Simulation summary

Within r2SCAN, La3 Pd8 Zn1 in R3m is found to have a ħω_p (intraband, unscreened) of 2.57 eV, a minimum unscreened plasma energy over polarizations of 2.25 eV, a lowest plasmon energy of 10.11 eV, a solar-weighted absorptance of an optically thick sample of 45 %, a daylight transmittance of a 10 nm film of 23 % and a bandwidth of hyperbolic dispersion of 0.00 eV.
Pd1 Te1 Y2 in R3m was studied in r2SCAN+rVV10, where its ħω_p (intraband, unscreened) equals 2.31 eV, its minimum unscreened plasma energy over polarizations equals 2.17 eV, its lowest plasmon energy equals 13.48 eV, its localised surface plasmon Q factor (−ε1/ε2) for 633 nm light equals 0.03, its solar-weighted absorptance of an optically thick sample equals 55 % and its daylight transmittance of a 10 nm film equals 58 %.
Ag2 As1 Ba1 Se4 in I222 was studied in r2SCAN+rVV10, where its ħω_p (intraband, unscreened) equals 1.85 eV, its minimum unscreened plasma energy over polarizations equals 1.55 eV, its lowest plasmon energy equals 0.57 eV, its interband transition threshold equals 0.70 eV, its transparency window width above the plasmon energy equals 0.13 eV and its solar-weighted absorptance of an optically thick sample equals 70 %.
Hf1 Mg3 Zr12 in P4/mmm was studied in r2SCAN, where its ħω_p (intraband, unscreened) equals 2.46 eV, its minimum unscreened plasma energy over polarizations equals 2.06 eV, its lowest plasmon energy equals 15.88 eV, its localised surface plasmon Q factor (−ε1/ε2) for 633 nm light equals 0.27, its solar-weighted absorptance of an optically thick sample equals 36 % and its daylight transmittance of a 10 nm film equals 23 %.
Within r2SCAN, C1 Ga1 Ti3 in Cmcm is found to have a ħω_p (intraband, unscreened) of 3.79 eV, a minimum unscreened plasma energy over polarizations of 2.36 eV, a lowest plasmon energy of 18.12 eV, a solar-weighted absorptance of an optically thick sample of 49 %, a daylight transmittance of a 10 nm film of 25 % and a bandwidth of hyperbolic dispersion of 0.00 eV.
Within r2SCAN, Ca9In4N in I4/m is found to have a ħω_p (intraband, unscreened) of 2.23 eV, a minimum unscreened plasma energy over polarizations of 2.12 eV, a lowest plasmon energy of 10.46 eV, a localised surface plasmon Q factor (−ε1/ε2) for 633 nm light of 0.59, a solar-weighted absorptance of an optically thick sample of 45 % and a daylight transmittance of a 10 nm film of 47 %.
Within r2SCAN, B6 Ti5 in Cmmm is found to have a ħω_p (intraband, unscreened) of 3.95 eV, a minimum unscreened plasma energy over polarizations of 2.65 eV, a lowest plasmon energy of 21.55 eV, a solar-weighted absorptance of an optically thick sample of 48 %, a daylight transmittance of a 10 nm film of 26 % and a bandwidth of hyperbolic dispersion of 0.00 eV.
Within r2SCAN, Ca2Cu4GeP3 in P-4m2 is found to have a ħω_p (intraband, unscreened) of 3.43 eV, a minimum unscreened plasma energy over polarizations of 1.86 eV, a lowest plasmon energy of 16.25 eV, a solar-weighted absorptance of an optically thick sample of 50 %, a daylight transmittance of a 10 nm film of 47 % and a bandwidth of hyperbolic dispersion of 0.00 eV.
Pd7 Si2 Sn1 in I4/mmm was studied in r2SCAN, where its ħω_p (intraband, unscreened) equals 5.31 eV, its minimum unscreened plasma energy over polarizations equals 5.19 eV, its lowest plasmon energy equals 16.52 eV, its localised surface plasmon Q factor (−ε1/ε2) for 633 nm light equals 0.23, its solar-weighted absorptance of an optically thick sample equals 38 % and its daylight transmittance of a 10 nm film equals 25 %.
Within r2SCAN, C2 Cu1 Ga1 Nb4 in P-6m2 is found to have a ħω_p (intraband, unscreened) of 2.89 eV, a minimum unscreened plasma energy over polarizations of 1.97 eV, a lowest plasmon energy of 18.82 eV, a solar-weighted absorptance of an optically thick sample of 44 %, a daylight transmittance of a 10 nm film of 26 % and a bandwidth of hyperbolic dispersion of 0.00 eV.
Within r2SCAN, Ac4 Ag1 O7 in C2/m is found to have a ħω_p (intraband, unscreened) of 1.87 eV, a minimum unscreened plasma energy over polarizations of 0.04 eV, a lowest plasmon energy of 1.50 eV, an interband transition threshold of 4.30 eV, a transparency window width above the plasmon energy of 2.80 eV and a solar-weighted absorptance of an optically thick sample of 78 %.
Within r2SCAN, Y2ScHf3N6 in C2/m is found to have a ħω_p (intraband, unscreened) of 6.06 eV, a minimum unscreened plasma energy over polarizations of 5.83 eV, a lowest plasmon energy of 2.51 eV, a transparency window width above the plasmon energy of 0.53 eV, a localised surface plasmon Q factor (−ε1/ε2) for 633 nm light of 5.2 and a solar-weighted absorptance of an optically thick sample of 26 %.